Computed values

Au3InSb [Cmcm, No. 63] / DFT-r2SCAN / electrons per atom (filled shells, Au 5d) 9.7 / band centre from the Fermi level (filled shells, Au 5d) -4.69 eV / electrons per atom (filled shells, In 5s) 1.4 / band centre from the Fermi level (filled shells, In 5s) -5.76 eV / electrons per atom (filled shells, In 5p) 2.1 / band centre from the Fermi level (filled shells, In 5p) -3.73 eV
Ca3Ir6P5 [Pmmn, No. 59] / DFT-r2SCAN / states at the Fermi level per eV per atom of its element (Ca 3d) 0.22 / states at the Fermi level per eV per atom of its element (Ir 5d) 0.36 / states at the Fermi level per eV per atom of its element (P 3p) 0.24
Sr4CaTa3O12 [Im-3m, No. 229] / DFT-r2SCAN / bulk modulus 162 GPa
SrHgPaCl6 [P-31c, No. 163] / r2SCAN+rVV10 / quadrupole coupling size (Cl) 5.82 MHz / highest NQR line (Cl) 3.03 MHz
Sr3Cu4Al4 [I-43m, No. 217] / DFT-r2SCAN / interband ε2 (0.5 eV) 42 / interband ε2 (0.75 eV) 48 / interband ε2 (1 eV) 38 / interband ε2 (1.25 eV) 27 / interband ε2 (1.5 eV) 28 / interband ε2 (2 eV) 19
Rb2CaP2O6 [R-3m, No. 166] / DFT-r2SCAN / elastic constant (C11) 138 GPa / elastic constant (C12) 44.2 GPa / elastic constant (C13) 43.7 GPa / elastic constant (C33) 105 GPa / elastic constant (C44) 31.8 GPa / elastic constant (C14) -10.8 GPa
TaVO4 [C2/m, No. 12] / r2SCAN+U / sizes of spin moments (with spin-orbit coupling, V) 1.47 μB
KSmTe2 [R-3m] / r2SCAN+rVV10 / band centre from the valence band top (filled shells, Te 5p) -1.62 eV
Sr3ZnTc2O9 [P-3m1, No. 164] / DFT-HSE06 / calculated band gap 1.4 eV
Sc8Ru2Ga [Imm2, No. 44] / DFT-r2SCAN / shear modulus 28.3 GPa / Young's modulus 76.3 GPa / Poisson ratio 0.35 / density 4.62 g/cm³ / hydrostatic bulk modulus 84.0 GPa / universal anisotropy index 0.96
KMgBO3 [P213] / GW (G₀W₀@r2SCAN) / calculated band gap 8.0 eV
MnCoCuZn [F-43m, No. 216] / DFT-r2SCAN / magnetisation 1.20 T / spin polarisation at Fermi level 20 %
ScRuIrIn [Pmmm] / DFT-r2SCAN / permittivity at 633 nm (ε1) 7.1 / permittivity at 633 nm (ε2) 18
La3Ga2Al9 [Immm, No. 71] / DFT-r2SCAN / colour CIELAB (L*) 84 / colour CIELAB (a*) 1 / colour CIELAB (b*) 0.00 / colour CIELAB (C*) 1
CaCuMnSe3 [P2_1/m, No. 11] / DFT-r2SCAN / field gradient Vzz (Ca) 0.85 ×10²¹ V/m² / field gradient's asymmetry (Ca) 0.68 / quadrupole coupling size (Ca) 0.838 MHz / highest NQR line (Ca) 0.171 MHz / field gradient Vzz (Cu) -1.34 ×10²¹ V/m² / field gradient's asymmetry (Cu) 0.83
W2NiB2 [Immm, No. 71] / DFT-r2SCAN / elastic constant (C44) 212 GPa / elastic constant (C55) 274 GPa / elastic constant (C66) 214 GPa